DFT results

gas-phase ligand exchange Sc(N(CH3)2)3 + AlCl3 → Sc(N(CH3)2)2Cl + Al(N(CH3)2)Cl2 by ωB97X-D3(BJ) → length of the newly formed Sc–Cl bond in the first product 2.35 Å, Mayer bond order of the new Sc-Cl bond in the first product 0.95, q_Sc (Hirshfeld, product 1) 0.68 e, interatomic distance R(Al-N) of the newly created bond in the second product 1.75 Å, BO_Mayer(Al–N) of the new bond in product 2 1.25, net charge on Al in the second product from Hirshfeld population analysis 0.55 e
pre-reaction complex of the gas-phase ligand exchange ScHCl2 + SiH4 → ScH2Cl + SiH3Cl, in the singlet electronic state by ωB97X-D3(BJ) → d(Sc–Cl) for the bond broken by the reaction 2.29 Å, Mayer bond order for the scandium–chlorine bond that undergoes cleavage in the reaction 1.03, d(Si–H) for the bond broken by the reaction 1.52 Å, Mayer bond order for the silicon–hydrogen bond that undergoes cleavage in the reaction 0.72, Sc-H bond distance (bond that forms during the reaction) 2.09 Å, scandium-hydrogen bond order from Mayer analysis for the bond that the reaction forms 0.23